MgY2S3 (P-3m1) | HSE12s (remark: doubtful) | density of states within about 0.4 eV of the Fermi level: 0.217 states/eV per atom
Y4AsTe3 (Cmmm), neutral Te vacancy (site 2 of 2), 32-atom cell | r2SCAN+D3(BJ)-ATM+SOC | density of states within about 0.4 eV of the Fermi level: 0.480 states/eV per atom
Rh3Cu (I4/mmm), Ag replacing Cu (Ag_Cu), dopant: Ag, 10% | optB88-vdW | density of states within about 0.4 eV of the Fermi level: 1.460 states/eV per atom
Sc5Sb4Se (Immm), neutral antisite Sb on the Sc sublattice (Sb_Sc) (site 2 of 3), 30 atoms per supercell | r2SCAN+SOC | density of states within about 0.4 eV of the Fermi level: 0.280 states/eV per atom
LaY2Ni4Zn2 (C2/m), Gd replacing La (Gd_La), 1 of 4 replaced | HSE06 | density of states within about 0.4 eV of the Fermi level: 0.487 states/eV per atom | spin polarisation near the Fermi level: 1.54 % | net spin moment of the cell: 7.269 μB | largest spin moment on one atom: 7.110 μB
Fe7PtNi6 (P4/mmm) | HSE06 (remark: doubtful: it relaxed to a cell whose proportions differ from the given one's by over 8%) | density of states within about 0.4 eV of the Fermi level: 0.344 states/eV per atom | spin polarisation near the Fermi level: -35.14 % | shear modulus (Hill average): 73.70 GPa | Young's modulus (Hill average): 193.1 GPa | elastic constant C11: 315.2 GPa | elastic constant C12: 50.96 GPa
Ag2Cu3Al2 (P3m1), In replacing Al (In_Al) (site 3 of 4), dopant: In, 25% | SCAN | density of states within about 0.4 eV of the Fermi level: 0.230 states/eV per atom
ScPt7 (Fm-3m), Pd replacing Pt (Pd_Pt) (next to 10 Pt and 2 Sc), 1 of 28 replaced | rMS-RPBEl | density of states within about 0.4 eV of the Fermi level: 0.942 states/eV per atom
HfLiAu3Hg (Cm) | PBEsol | density of states within about 0.4 eV of the Fermi level: 0.363 states/eV per atom | shear modulus (Hill average): 29.95 GPa | Young's modulus (Hill average): 81.99 GPa | highest zone-centre vibration of the computed cell: 391.6 cm⁻¹ | Poisson's ratio (Hill average): 0.369 | longitudinal speed of sound in a polycrystal: 3.074 km/s
Pt2PdCu3 (P4/mmm) | r2SCAN | density of states within about 0.4 eV of the Fermi level: 0.957 states/eV per atom
CaScSe2 (P4/nmm) | rMS-RPBEl | density of states within about 0.4 eV of the Fermi level: 0.377 states/eV per atom
Y8Sb3Te4 (C2/m), S replacing Te (S_Te) (site 3 of 3), 1 of 8 replaced | r2SCAN+SOC | density of states within about 0.4 eV of the Fermi level: 0.453 states/eV per atom
Ca2Pd4CuAs3 (P-4m2), neutral Ca-on-Pd antisite (site 2 of 3), 30-atom cell | PBEsol | density of states within about 0.4 eV of the Fermi level: 0.406 states/eV per atom
LaCuO3 (R-3c), Na replacing Cu (Na_Cu), 1 of 8 replaced | r2SCAN+SOC | density of states within about 0.4 eV of the Fermi level: 0.198 states/eV per atom
Y4AsSe3 (Cmmm) | PBEsol | density of states within about 0.4 eV of the Fermi level: 0.405 states/eV per atom
Rh2In5 (C2/m) | HISS | density of states within about 0.4 eV of the Fermi level: 0.240 states/eV per atom